Simulation summary

* fluorite-type tin(IV) oxide in Fm3̄m: GGA-PBEsol relative energy (rutile phase = 0) 219.9 meV/atom